Within DFT-PBE, rock salt titanium nitride (remark: without LO-TO splitting) is found to have a highest phonon wavenumber at q = 0 (without LO–TO splitting) of 506 cm^-1.
Within DFT-PBE, niobium phosphide [I41md] (-3% biaxial strain in (001), no Poisson relaxation) is found to have a ⟨d_NN⟩ of 2.487 angstrom, a shortest P–neighbor distance in the first coordination shell of 2.487 angstrom and a maximum distance from P to its first-shell neighbors of 2.494 angstrom.
Si8C7Ge [Pm] was studied in DFT-PBEsol, where its formation energy from the elements equals -0.03 eV/atom.
Within AM05, Fe3Mn [P2/m] (remark: doubtful: it includes the strain energy of another functional's geometry) is found to have a formation energy from the elements of 0.05 eV/atom.
Pt2CuAl [P4/mmm] (+1% biaxial strain in the (100) plane) was studied in EAM (force field), where its energy relative to the unstrained structure equals 1.630 meV per atom and its avg. in-plane stress (+ = tension) equals 1.837 GPa.
Within PET-OMat-S (machine-learned potential), Fe4Ba2P3Br3 [Amm2] is found to have a formation energy from the elements of -0.64 eV/atom.
TiZnLi2H8 [P-1] (+3% [001] uniaxial strain, lateral dimensions fixed) was studied in PBE0, where its computed energy band gap equals 3.15 eV.
RbYS2 [R-3m] was studied in DFT-PBEsol (remark: without LO-TO splitting), where its highest phonon wavenumber at q = 0 (without LO–TO splitting) equals 269 cm^-1.